* trigonal ordered ZrS0.5SeTe0.5 [P3m1]: rVV10 density of electronic states g(E) within roughly 0.2 eV on either side of the Fermi level 0.244 states/eV per atom, isotropic shear modulus μ (Hill approximation) 20.25 GPa, Young's modulus E in the Hill approximation 50.66 GPa, elastic stiffness constant C11 94.27 GPa, elastic stiffness constant C12 21.92 GPa, elastic stiffness constant C13 13.11 GPa